DFT results

the Hf-Ta-Os compound Hf4TaOs5 in P4/mmm was studied in r²SCAN, where its net magnetic moment μ equals 0.00 μB per atom.